Calculated properties

r2SCAN predicts that Tm6Ni13Zn3 (R-3m, rhombohedral) has a formation energy per atom of -0.46 eV atom⁻¹.

r2SCAN predicts that ThB2C (R-3m, rhombohedral) has a formation energy per atom of -0.59 eV atom⁻¹.